Compound  Symmetry  Functional  Heat of formation [eV atom⁻¹]
tetragonal HgZnGe2Bi4  #82  r2SCAN meta-GGA  0.17
Ag2HgPbS2Te2  Fmm2  HSE06 hybrid DFT  -0.16